Simulation summary

r2SCAN+rVV10//rev-vdW-DF2 gives Br elimination from adsorbed SiBr$_3$CH$_3$ to adsorbed SiBr$_2$CH$_3$ on Si-terminated ZrSi$_2$(021) (lattice axes c < a < b) (remark: the same calculation in rev-vdW-DF2 missed its lab check; the saddle is mainly another motion than the bond's breaking) an energy barrier for the surface reaction from the adsorbed initial state of 0.21 eV and an E$_{TS}$ relative to the gas-phase reactant of -0.30 eV.